MACE-MPA-0 (machine-learned potential) run on Sr2BiTaO6 [P4/mmm] finished: lowest optical phonon at the zone centre (negative if imaginary) = -214.6 cm⁻¹
PET-MAD-S 1.6+D3(BJ) (machine-learned potential) run on RbCs4I3Br2 [P4/mmm] finished: lowest optical phonon at the zone centre (negative if imaginary) = 19.85 cm⁻¹
PBE run on chalcopyrite AgGaS2 [I-42d] finished: lowest optical phonon at the zone centre (negative if imaginary) = 35.24 cm⁻¹
PBEsol run on HgZnSeTe [Pmm2] finished: lowest optical phonon at the zone centre (negative if imaginary) = 27.22 cm⁻¹